Simulation summary

## gaseous Rh(SiH3)(CO)3, name: tricarbonyl(silyl)rhodium
binary-encounter-Bethe (BEB) theory on Hartree-Fock orbitals with an ωB97M-V threshold results
remark: not checked against measurements; Hartree-Fock's electronic state may differ from DFT's
total electron-impact ionization cross section at 10 eV: 0.276 Å²
total electron-impact ionization cross section at 12 eV: 0.820 Å²
total electron-impact ionization cross section at 15 eV: 2.45 Å²
total electron-impact ionization cross section at 20 eV: 5.27 Å²
total electron-impact ionization cross section at 30 eV: 10.5 Å²
total electron-impact ionization cross section at 50 eV: 15.2 Å²

## gaseous Cu(NH2)(acac), name: (acetylacetonato)(amido)copper
binary-encounter-Bethe (BEB) theory on Hartree-Fock orbitals with an ωB97M-V threshold results
remark: not checked against measurements; its ionization threshold is unsure; Hartree-Fock's electronic state may differ from DFT's
total electron-impact ionization cross section at 10 eV: 0.514 Å²
total electron-impact ionization cross section at 12 eV: 1.18 Å²
total electron-impact ionization cross section at 15 eV: 2.45 Å²
total electron-impact ionization cross section at 20 eV: 5.76 Å²
total electron-impact ionization cross section at 30 eV: 11.3 Å²
total electron-impact ionization cross section at 50 eV: 16.6 Å²

## gaseous IrClBr2, name: dibromochloroiridium
binary-encounter-Bethe (BEB) theory on Hartree-Fock orbitals with an ωB97M-V threshold results
remark: not checked against measurements; Hartree-Fock's electronic state may differ from DFT's
total electron-impact ionization cross section at 10 eV: 0.0334 Å²
total electron-impact ionization cross section at 12 eV: 0.358 Å²
total electron-impact ionization cross section at 15 eV: 2.18 Å²
total electron-impact ionization cross section at 20 eV: 5.90 Å²
total electron-impact ionization cross section at 30 eV: 10.7 Å²
total electron-impact ionization cross section at 50 eV: 14.4 Å²

## gaseous ZnMeEt, name: ethyl(methyl)zinc
binary-encounter-Bethe (BEB) theory on Hartree-Fock orbitals with an ωB97M-V threshold results
remark: not checked against measurements
total electron-impact ionization cross section at 10 eV: 0.166 Å²
total electron-impact ionization cross section at 12 eV: 0.573 Å²
total electron-impact ionization cross section at 15 eV: 1.68 Å²
total electron-impact ionization cross section at 20 eV: 4.27 Å²
total electron-impact ionization cross section at 30 eV: 7.94 Å²
total electron-impact ionization cross section at 50 eV: 11.0 Å²

## gaseous ZnH(SH), name: hydrido(sulfanyl)zinc
binary-encounter-Bethe (BEB) theory on Hartree-Fock orbitals with an ωB97M-V threshold results
remark: not checked against measurements
total electron-impact ionization cross section at 10 eV: 0.0487 Å²
total electron-impact ionization cross section at 12 eV: 0.563 Å²
total electron-impact ionization cross section at 15 eV: 1.71 Å²
total electron-impact ionization cross section at 20 eV: 3.49 Å²
total electron-impact ionization cross section at 30 eV: 5.62 Å²
total electron-impact ionization cross section at 50 eV: 7.15 Å²

## gaseous RuF2(CO), name: carbonyldifluororuthenium
binary-encounter-Bethe (BEB) theory on Hartree-Fock orbitals with an ωB97M-V threshold results
remark: not checked against measurements; Hartree-Fock's electronic state may differ from DFT's
total electron-impact ionization cross section at 10 eV: 0.00236 Å²
total electron-impact ionization cross section at 12 eV: 0.0752 Å²
total electron-impact ionization cross section at 15 eV: 0.335 Å²
total electron-impact ionization cross section at 20 eV: 1.53 Å²
total electron-impact ionization cross section at 30 eV: 4.24 Å²
total electron-impact ionization cross section at 50 eV: 7.02 Å²

## gaseous BBr3(PMe3), name: tribromo(trimethylphosphine)boron
binary-encounter-Bethe (BEB) theory on Hartree-Fock orbitals with an ωB97M-V threshold results
remark: not checked against measurements
total electron-impact ionization cross section at 10 eV: 0.136 Å²
total electron-impact ionization cross section at 12 eV: 1.62 Å²
total electron-impact ionization cross section at 15 eV: 4.79 Å²
total electron-impact ionization cross section at 20 eV: 10.7 Å²
total electron-impact ionization cross section at 30 eV: 18.6 Å²
total electron-impact ionization cross section at 50 eV: 24.6 Å²

## gaseous WO(NH2), name: amidooxotungsten
binary-encounter-Bethe (BEB) theory on Hartree-Fock orbitals with an ωB97M-V threshold results
remark: not checked against measurements; Hartree-Fock's electronic state may differ from DFT's
total electron-impact ionization cross section at 10 eV: 0.222 Å²
total electron-impact ionization cross section at 12 eV: 0.638 Å²
total electron-impact ionization cross section at 15 eV: 1.64 Å²
total electron-impact ionization cross section at 20 eV: 3.50 Å²
total electron-impact ionization cross section at 30 eV: 6.04 Å²
total electron-impact ionization cross section at 50 eV: 8.10 Å²

## gaseous CuF(vtms), name: fluoro(vinyltrimethylsilane)copper
binary-encounter-Bethe (BEB) theory on Hartree-Fock orbitals with an ωB97M-V threshold results
remark: not checked against measurements; its ionization threshold is unsure; Hartree-Fock's electronic state may differ from DFT's
total electron-impact ionization cross section at 10 eV: 0.0427 Å²
total electron-impact ionization cross section at 12 eV: 0.161 Å²
total electron-impact ionization cross section at 15 eV: 1.14 Å²
total electron-impact ionization cross section at 20 eV: 4.56 Å²
total electron-impact ionization cross section at 30 eV: 10.3 Å²
total electron-impact ionization cross section at 50 eV: 15.9 Å²

## gaseous AlMe3(thf), name: trimethyl(tetrahydrofuran)aluminium
binary-encounter-Bethe (BEB) theory on Hartree-Fock orbitals with an ωB97M-V threshold results
remark: not checked against measurements
total electron-impact ionization cross section at 10 eV: 0.490 Å²
total electron-impact ionization cross section at 12 eV: 1.28 Å²
total electron-impact ionization cross section at 15 eV: 3.35 Å²
total electron-impact ionization cross section at 20 eV: 8.45 Å²
total electron-impact ionization cross section at 30 eV: 16.0 Å²
total electron-impact ionization cross section at 50 eV: 22.3 Å²

## gaseous AlMe2(NMe2), name: (dimethylamido)dimethylaluminium
binary-encounter-Bethe (BEB) theory on Hartree-Fock orbitals with an ωB97M-V threshold results
remark: not checked against measurements
total electron-impact ionization cross section at 10 eV: 0.360 Å²
total electron-impact ionization cross section at 12 eV: 0.907 Å²
total electron-impact ionization cross section at 15 eV: 2.34 Å²
total electron-impact ionization cross section at 20 eV: 6.22 Å²
total electron-impact ionization cross section at 30 eV: 11.7 Å²
total electron-impact ionization cross section at 50 eV: 16.1 Å²

## gaseous W(O)Me, name: methyloxotungsten
binary-encounter-Bethe (BEB) theory on Hartree-Fock orbitals with an ωB97M-V threshold results
remark: not checked against measurements; Hartree-Fock's electronic state may differ from DFT's
total electron-impact ionization cross section at 10 eV: 0.221 Å²
total electron-impact ionization cross section at 12 eV: 0.600 Å²
total electron-impact ionization cross section at 15 eV: 1.54 Å²
total electron-impact ionization cross section at 20 eV: 3.67 Å²
total electron-impact ionization cross section at 30 eV: 6.45 Å²
total electron-impact ionization cross section at 50 eV: 8.65 Å²